manganese titanate-II by DFT (PBEsol) → density 4.83 g/cm³ [experiment: density 4.68 g/cm³ (LiNbO3 structure (MnTiO3-II))]
TaWO2Cl5 in Immm, orthorhombic by r²SCAN+rVV10 → density 4.90 g/cm³, energy above competing phases 4 meV/atom, cohesive energy 5.05 eV/atom, states at Fermi level 0.13 per eV per atom
Mn(OH)3·H2O in P21, monoclinic by r²SCAN+U+rVV10 → density 2.83 g/cm³, energy above competing phases 37 meV/atom
TiTa2Ni2C3 in I4/mmm, tetragonal by DFT (r2SCAN) → density 10.62 g/cm³, cohesive energy 7.15 eV/atom, states at Fermi level 0.63 per eV per atom
Cs2As4O7 in C2, monoclinic by DFT (r2SCAN) → density 4.08 g/cm³, energy above competing phases 30 meV/atom
Cu2Mg3S4 in P-43m, cubic by DFT (r2SCAN) → density 3.07 g/cm³, energy above competing phases 120 meV/atom, cohesive energy 3.82 eV/atom
Ba2XeO6 in P-3m1, trigonal by DFT (PBE) → density 5.95 g/cm³, energy above competing phases 277 meV/atom, cohesive energy 3.48 eV/atom
KNbSe2 in P-6m2, hexagonal by r²SCAN+rVV10 → density 5.33 g/cm³, energy above competing phases 8 meV/atom, cohesive energy 4.47 eV/atom